Simulation summary

Calculations on orthorhombic MoZrSi (Pnma) with r2SCAN+rVV10 yield a cell volume per atom of 17 Å^3/atom.
Calculations on PtTeSe (P-3m1) with r2SCAN+rVV10 yield a cell volume per atom of 23 Å^3/atom.
With EAM (force field), we obtain for rhombohedral Al7Ta6 (R-3m) (under uniaxial strain of -1% in the [11-20] direction) a cell volume per atom of 17 Å^3/atom.
With GFN1-xTB (tight binding), we obtain for trigonal GaInAs2 (P3m1) (ε_biax = +0.8% in the (10-10) plane) a cell volume per atom of 26 Å^3/atom.